Crystal  Space group  Case  Functional  Remark  Highest zone-center phonon [cm-1]
Sr2Ni3O5  Immm  -  MACE-MPA-0 (machine-learned potential)  without LO-TO splitting  453
ZrSi5N8  I-4  -  PET-OMAD-S (machine-learned potential)  without LO-TO splitting  953
GaAlSe2  I4/mcm  -  PBEsol  without LO-TO splitting  403
Ti4N2O5  I4cm  -  PBEsol  without LO-TO splitting  769
AlBiSe  Pnma  -  PET-OMat-S (machine-learned potential)  without LO-TO splitting  332
Cs2AgAuSe2  P-6m2  -  vdW-DF3-opt1  without LO-TO splitting  155
cobalt antimonate (CoSb2O6)  P-31m  -  PBEsol  without LO-TO splitting  618
Ti5TaRu6  Cmmm  -  PET-OMat-S (machine-learned potential)  without LO-TO splitting  327
Ir7Pt  Fmm2  -  GFN1-xTB (tight binding)  without LO-TO splitting  134
Ga3AlSbAs3  P3m1  -  PET-OMat-S (machine-learned potential)  without LO-TO splitting  340
Ca2Ru3O8  C2/m  -  PBEsol  without LO-TO splitting  714
C3H5AuClN  P2_1/m  at a pressure of 1 GPa  rVV10  without LO-TO splitting  3058
CF3I  Cmce  -  r2SCAN+D3(BJ)  without LO-TO splitting  1171
ScRhSn  Pnma  -  MACE-MPA-0 (machine-learned potential)  without LO-TO splitting  227
NiPtCu3  Imm2  -  EAM (force field)  without LO-TO splitting  276
Ca2MgRu2  Immm  -  PET-OMat-S (machine-learned potential)  without LO-TO splitting  321
LaIr2AsSi  I4mm  -  PET-OMat-S (machine-learned potential)  without LO-TO splitting  365
Ca2MgHgSb4  I-4m2  -  MACE-MPA-0 (machine-learned potential)  without LO-TO splitting  210
Y4AlS3  I4/mmm  -  HSE06  without LO-TO splitting  336
TbPtAs  F-43m  -  PBEsol  without LO-TO splitting  161
C5H12Cl2N4OZn  P-1  at a pressure of 3 GPa  r2SCAN+D3(BJ)  without LO-TO splitting  3558
IrCo2Pd2  P4/n  -  MACE-MPA-0 (machine-learned potential)  without LO-TO splitting  208
α-magnesium pyrovanadate  -  uniaxial strain ε = -3% along [010]  PET-OMAD-S (machine-learned potential)  without LO-TO splitting  993
ZrRh6Al  P4/mmm  -  PBEsol  without LO-TO splitting  287
CaRhO  P42/mmc  -  PBEsol  without LO-TO splitting  779
Mg2CdZnO4  P3m1  +2.4% biaxial strain in the (0001) plane, other dimensions held  PBEsol  without LO-TO splitting  574
V2Re2C3  C2/m  -  PET-OMat-S (machine-learned potential)  without LO-TO splitting  762
YAuTe2  R-3m  -  PBEsol  without LO-TO splitting  144
Hf2TaVCr8  P-4m2  -  PBEsol  without LO-TO splitting  410
Y5AgIn4  P4/mmm  -  PET-OMat-S (machine-learned potential)  without LO-TO splitting  140
InGaSeTe  P-6m2  -  MACE-MPA-0+D3(BJ) (machine-learned potential)  without LO-TO splitting  255
C5H5NO3S  P2_1/c  at a pressure of 4 GPa  rVV10  without LO-TO splitting  3224